We ran r2SCAN+rVV10 on SrLa₂Se₄ (Fd3̄m, no. 227) (at a temperature of 600 K) and found that its median MFP of heat-carrying phonons is 8.7 nm, its median velocity of the phonons responsible for heat conduction is 1.7 km/s and its median lifetime of the phonons responsible for heat conduction is 5.4 ps.
We ran r2SCAN on Ca₃BN₃ (P6₃/m, no. 176) (at a temperature of 300 K) and found that its median MFP of heat-carrying phonons is 28 nm, its median velocity of the phonons responsible for heat conduction is 3.7 km/s and its median lifetime of the phonons responsible for heat conduction is 7.6 ps.
We ran r2SCAN on CrV₃Se₆ (P1̄, no. 2) (at a temperature of 300 K) and found that its median MFP of heat-carrying phonons is 15 nm, its median velocity of the phonons responsible for heat conduction is 2.3 km/s and its median lifetime of the phonons responsible for heat conduction is 6.3 ps.
We ran r2SCAN on Sr₂WN₃ (P1̄, no. 2) (at a temperature of 300 K) and found that its median MFP of heat-carrying phonons is 26 nm, its median velocity of the phonons responsible for heat conduction is 2.4 km/s and its median lifetime of the phonons responsible for heat conduction is 9.4 ps.